Calculated properties

reactant complex of the gas-phase reaction Ru(C2H5)Cp(CO)2 + HOSiH2OSiH2OH → Ru(OSiH2OSiH2OH)Cp(CO)2 + C2H6, singlet; path: proton relay through the neighboring OH; second reactant: a molecular model of a pair of neighbouring silanols; surface modeled: silica by r²SCAN-D4//ωB97X-D3(BJ) (remark: not checked against measurements) → H − H(separated reactants) at 298 K -29.0 kJ mol⁻¹
intermediate of the gas-phase silylation Rh(acac)(cod) + SiHCl3 → Rh(SiCl3)(cod) + Hacac, singlet, whose only reacting bonds are the old Rh-O and the new Rh-Si; Hacac: acetylacetone (enol), acac: acetylacetonate, cod: 1,5-cyclooctadiene by PBE0-D3(BJ)//ωB97X-D3(BJ) (remark: not checked against measurements) → H − H(separated reactants) at 298 K -9.4 kJ mol⁻¹
product complex of the gas-phase protolysis Mo((CH3)3CN)2(N(CH3)2)2 + N2H4 → Mo((CH3)3CN)2(N(CH3)2)(NH2NH) + HN(CH3)2, singlet state by r²SCAN-D4//ωB97X-D3(BJ) (remark: not checked against measurements) → H − H(separated reactants) at 298 K -28.3 kJ mol⁻¹
product complex of the gas-phase ligand exchange Ni(tmeda)Cl2 + AlI3 → Ni(tmeda)ClI + AlClI2, triplet; tmeda: tetramethylethylenediamine by PW6B95-D3(BJ)//ωB97X-D3(BJ) (remark: not checked against measurements) → H − H(separated reactants) at 298 K -169.8 kJ mol⁻¹
product complex of the gas-phase abstraction TaH3Cp2 + Br → TaH2Cp2 + HBr, S = 1/2 by PBE0-D3(BJ)//ωB97X-D3(BJ) (remark: not checked against measurements; strong spin-orbit coupling is left out) → H − H(separated reactants) at 298 K -144.8 kJ mol⁻¹
reactant complex for gas-phase oxidative addition of N₂H₄ to CuI to give Cu(NH₂)₂I, singlet state by PBE0-D3(BJ)//ωB97X-D3(BJ) (remark: not checked against measurements) → H − H(separated reactants) at 298 K -146.9 kJ mol⁻¹
intermediate formed when VOCl₃ undergoes gas-phase ligand exchange with AlI₃ to yield VOCl₂I and AlClI₂, in the singlet state, with the new bonds and those yet to be cleaved by PW6B95-D3(BJ)//ωB97X-D3(BJ) (remark: not checked against measurements) → H − H(separated reactants) at 298 K -48.8 kJ mol⁻¹
reactant complex of the gas-phase protolysis Hf(N(CH3)2)3Cp + N2H4 → Hf(N(CH3)2)2(NH2NH)Cp + HN(CH3)2, singlet state by PW6B95-D3(BJ)//ωB97X-D3(BJ) (remark: not checked against measurements) → H − H(separated reactants) at 298 K -39.5 kJ mol⁻¹
encounter complex of RuCl₄ and (CH₃)₃CNH₂ in the gas-phase protolysis yielding Ru((CH₃)₃CNH)Cl₃ and HCl, singlet state by PW6B95-D3(BJ)//ωB97X-D3(BJ) (remark: not checked against measurements; a ground state's spin is unsure; spin-contaminated) → H − H(separated reactants) at 298 K -105.4 kJ mol⁻¹
reactant complex of the gas-phase protolysis Nb((CH3)3CN)(N(CH3)2)3 + (CH3)2NNH2 → Nb(CH3N(CH3)NH)((CH3)3CN)(N(CH3)2)2 + HN(CH3)2, singlet state by PW6B95-D3(BJ)//ωB97X-D3(BJ) (remark: not checked against measurements) → H − H(separated reactants) at 298 K -33.7 kJ mol⁻¹
the reactant complex of the gas-phase abstraction Al(CH3CH(CH3)O)(CH3)2 + O → Al(CH3CH(CH2)O)(CH3)2 + OH, triplet by PBE0-D3(BJ)//ωB97X-D3(BJ) (remark: not checked against measurements) → H − H(separated reactants) at 298 K -152.7 kJ mol⁻¹
the reactant complex of the gas-phase ligand exchange TaH2(CH3O)3 + AlH3 → TaH3(CH3O)2 + AlH2(CH3O), singlet by PBE0-D3(BJ)//ωB97X-D3(BJ) (remark: not checked against measurements) → H − H(separated reactants) at 298 K -155.7 kJ mol⁻¹
intermediate of the gas-phase ligand exchange MoCp2Cl2 + SiH3N(CH3)2 → Mo(N(CH3)2)Cp2Cl + SiH3Cl, singlet state, with the old Si-N and the new Mo-N as its only reacting bonds by r²SCAN-D4//ωB97X-D3(BJ) (remark: not checked against measurements) → H − H(separated reactants) at 298 K 84.9 kJ mol⁻¹
reactant complex of the gas-phase reaction MoO2(acac)2 + C6H5OH → MoO2(OC6H5)(acac) + Hacac, singlet; second reactant: a molecular model of a phenolic hydroxyl; surface modeled: an oxidised carbon mask, or a resist; Hacac: acetylacetone (enol), acac: acetylacetonate by r²SCAN-D4//ωB97X-D3(BJ) (remark: not checked against measurements) → H − H(separated reactants) at 298 K -54.1 kJ mol⁻¹
the reactant complex of the gas-phase protolysis In(CH3)3 + (CH3)2NNH2 → In(CH3N(CH3)NH)(CH3)2 + CH4, singlet by ωB97M-V//ωB97X-D3(BJ) (remark: not checked against measurements) → H − H(separated reactants) at 298 K -77.8 kJ mol⁻¹
the reactant complex of the gas-phase ligand exchange PtF6 + Ga(CH3)3 → Pt(CH3)F5 + Ga(CH3)2F, triplet by PW6B95-D3(BJ)//ωB97X-D3(BJ) (remark: not checked against measurements; strong spin-orbit coupling is left out) → H − H(separated reactants) at 298 K -307.5 kJ mol⁻¹
encounter complex in the gas-phase protolytic reaction of Zr(NH₂)₃Cl with NH₃ yielding Zr(NH₂)₄ and HCl, singlet state by PBE0-D3(BJ)//ωB97X-D3(BJ) (remark: not checked against measurements) → H − H(separated reactants) at 298 K -56.2 kJ mol⁻¹
the product complex of the gas-phase protolysis NiClI + HI → NiI2 + HCl, triplet by PBE0-D3(BJ)//ωB97X-D3(BJ) (remark: not checked against measurements) → H − H(separated reactants) at 298 K -56.3 kJ mol⁻¹
product complex of the gas-phase protolysis Nb((CH3)3CN)(N(CH3)2)3 + CH3CH(CH3)OH → Nb(CH3CH(CH3)O)((CH3)3CN)(N(CH3)2)2 + HN(CH3)2, singlet state by ωB97M-V//ωB97X-D3(BJ) (remark: not checked against measurements) → H − H(separated reactants) at 298 K -114.4 kJ mol⁻¹
intermediate formed when Hf(CH₃O)₄ undergoes gas-phase ligand exchange with AlCl₃ to yield Hf(CH₃O)₃Cl and Al(CH₃O)Cl₂, in the singlet state, with the new bonds and those yet to be cleaved by r²SCAN-D4//ωB97X-D3(BJ) (remark: not checked against measurements) → H − H(separated reactants) at 298 K -195.6 kJ mol⁻¹
precursor complex in the gas-phase ligand metathesis of TiH₂I₂ with AlH₃ giving TiH₃I and AlH₂I, singlet state by r²SCAN-D4//ωB97X-D3(BJ) (remark: not checked against measurements) → H − H(separated reactants) at 298 K -188.1 kJ mol⁻¹
the reactant complex of the gas-phase protolysis GaF3 + (CH3)2NNH2 → Ga(CH3N(CH3)NH)F2 + HF, singlet by PBE0-D3(BJ)//ωB97X-D3(BJ) (remark: not checked against measurements) → H − H(separated reactants) at 298 K -173.7 kJ mol⁻¹
reactant complex of the gas-phase protolysis MoH2(EtCp)2 + HI → MoH2(EtCp)I + EtCpH, singlet; EtCpH: 1-ethylcyclopentadiene by r²SCAN-D4//ωB97X-D3(BJ) (remark: not checked against measurements) → H − H(separated reactants) at 298 K -39.0 kJ mol⁻¹
reactant complex of the gas-phase abstraction Co(tmeda)Cl2 + OH → Co(CH3N(CH2)CH2CH2N(CH3)CH3)Cl2 + H2O, triplet; tmeda: tetramethylethylenediamine by ωB97M-V//ωB97X-D3(BJ) (remark: not checked against measurements; spin-contaminated) → H − H(separated reactants) at 298 K -115.0 kJ mol⁻¹
reaction intermediate for the protolytic cleavage MoO(NH₂)₂Cl₂ + NH₃ → MoO(NH₂)₃Cl + HCl (gas phase), singlet state, with the old H-N and the new Mo-N as its only reacting bonds by PBE0-D3(BJ)//ωB97X-D3(BJ) (remark: not checked against measurements) → H − H(separated reactants) at 298 K -1.7 kJ mol⁻¹
the product complex of the gas-phase ligand exchange Ta(CH3O)5 + Si2H6 → TaH(CH3O)4 + CH3OSiH2SiH3, singlet by PW6B95-D3(BJ)//ωB97X-D3(BJ) (remark: not checked against measurements) → H − H(separated reactants) at 298 K -4.8 kJ mol⁻¹
product complex of the vapor-phase ligand redistribution MoH₃Cl₂ + SiH₄ → MoH₄Cl + SiH₃Cl, S = 1/2 by PBE0-D3(BJ)//ωB97X-D3(BJ) (remark: not checked against measurements) → H − H(separated reactants) at 298 K -19.4 kJ mol⁻¹
encounter complex in the gas-phase protolytic reaction of MoBr₄ with H₂O₂ yielding Mo(OOH)Br₃ and HBr, multiplicity = 3 by PBE0-D3(BJ)//ωB97X-D3(BJ) (remark: not checked against measurements) → H − H(separated reactants) at 298 K -51.3 kJ mol⁻¹
the product complex of the gas-phase ligand exchange BCl2CH2CH3 + Zn(C2H5)2 → BCl(CH2CH3)2 + Zn(C2H5)Cl, singlet by r²SCAN-D4//ωB97X-D3(BJ) (remark: not checked against measurements) → H − H(separated reactants) at 298 K -130.6 kJ mol⁻¹
product complex of the gas-phase protonolysis ReF₆ + CH₃CH(CH₃)OH → Re(CH₃CH(CH₃)O)F₅ + HF, S = 1/2 by ωB97M-V//ωB97X-D3(BJ) (remark: not checked against measurements; strong spin-orbit coupling is left out) → H − H(separated reactants) at 298 K -83.8 kJ mol⁻¹
reactant complex of the gas-phase abstraction Ni(EtCp)2 + CH3 → Ni(cyclo[C(CHCH3)CHCHCHCH])(EtCp) + CH4, S = 1/2 by PW6B95-D3(BJ)//ωB97X-D3(BJ) (remark: not checked against measurements) → H − H(separated reactants) at 298 K -17.4 kJ mol⁻¹
product complex for the gas-phase protonolysis reaction TiH₃I + H₂ → TiH₄ + HI, singlet state by ωB97M-V//ωB97X-D3(BJ) (remark: not checked against measurements) → H − H(separated reactants) at 298 K 155.9 kJ mol⁻¹